Q: What does r²SCAN+rVV10 give for a 2D slab of WSnS2Te2 (Cm, monoclinic) (1 layer)?
A: The cleavage energy is 0.38 J m-2.

Q: What does DFT-PBEsol give for HgZn4S4Se (Imm2, orthorhombic) (remark: doubtful)?
A: The average electronic part of the relative permittivity is 7.234 and the polarization-averaged long-wavelength refractive index is 2.690.